Simulation summary

At the PET-MAD level, the ThOSe(001) surface [P4/nmm] shows a non-dissociative H$_2$O adsorption energy for structures optimised and evaluated with a machine-learning interatomic potential of -0.84 eV.